DFT results

r2SCAN+rVV10 run on Ba3CaLa8Se16 (space group P-4) finished: net moment = 0.00 μB/atom
DFT-r2SCAN run on Li3YBi2 (space group P-3m1) finished: net moment = 0.00 μB/atom
DFT-r2SCAN run on NaZnN (space group P4_2/mmc) finished: net moment = 0.00 μB/atom
DFT-PBE run on BaSrAl4 (space group F-43m) finished: net moment = 0.00 μB/atom
DFT-r2SCAN run on Ti3ZnB4 (space group P-6m2) finished: net moment = 0.00 μB/atom
DFT-r2SCAN run on Rb2NaBiF6 (space group P2_1/c) finished: net moment = 0.00 μB/atom
DFT-r2SCAN run on Dy2Tl5In (space group Amm2) (remark: 4f moments left out) finished: net moment = 0.00 μB/atom
r2SCAN+rVV10 run on Na5SnSb4 (space group P4/m) finished: net moment = 0.00 μB/atom
r2SCAN+rVV10 run on K2HfSe3 (space group R-3) finished: net moment = 0.00 μB/atom
DFT-r2SCAN run on NaCu4S4 (space group P-3m1) finished: net moment = 0.00 μB/atom
r2SCAN+D4 run on PtTeSe (space group P3m1) finished: net moment = 0.00 μB/atom
r2SCAN+rVV10 run on trigonal Mg3Bi2 finished: net moment = 0.00 μB/atom